CuAu$_3$Ag$_2$Sn$_2$ (Pn$\bar{3}$m) / GGA-PBEsol / electronic density of states near the Fermi level (within about 0.4 eV): 0.243 states/eV per atom
ordered SnSSe$_{0.5}$Te$_{0.5}$ (P3m1), Sb replacing Te, ε$_{biaxial}$ = +1%, strain plane (0001) in the ordered-cell basis, doping level 1/4 / DFT-LDA / electronic density of states near the Fermi level (within about 0.4 eV): 0.313 states/eV per atom